compound  space group  system  theory  remark  surface formation energy [J m⁻²]
V₄Fe₅Ga(110) surface  P4/mmm, tetragonal  4.0 Å film  r²SCAN  doubtful: it includes the strain energy of another functional's geometry  2.1